DFT results

formula  case  theory  remark  ΔEB(Hf 4f7/2) relative to the substrate line [eV]
bare monoclinic-phase HfO2 (-111) substrate  surface Hf atom (bonded to 5 O, and to F of the adsorbate; 1.4 Å below the adsorbate-free surface's top heavy atom) beside reacted XeF2 (split into Xe (on Hf) and 2 × F (on Hf)), coverage 0.76 per nm²  HSE06 ΔSCF on r²SCAN+rVV10 geometries  its lab check passed, but had no case like this; other products may be lower; less sure for a transition metal in a compound  0.12